{"formula": "Heusler VNi₂Ga (110) surface", "case": "8.1 Å film", "xc": "r²SCAN", "average nearest-neighbor distance [angstrom]": 2.394, "slab thickness between the outermost nuclei [angstrom]": 6.285, "shortest interatomic distance [angstrom]": 2.367}
{"formula": "Ti6Ni7Al16", "sg": "Fm-3m", "case": "neutral Ni-on-Al antisite (12-fold site), 29-atom cell, from the pure elements", "xc": "AM05", "remark": "doubtful: it includes the strain energy of another functional's geometry", "ΔEf [eV]": 0.32}